Simulation summary

compound, space group, method, remark, result
InGaBP3, Imm2, DFT-PBEsol, doubtful: the gap is so narrow that the bands may be inverted, electron band mass 0.31 m_0
ZrSi, Fm-3m, r2SCAN-L, -, N(E) within ~0.2 eV of EF 0.233 states/eV per atom; average electron speed at the Fermi level 4.455 10⁵ m/s; ΔE (vs. Cmcm phase) 182.6 meV per atom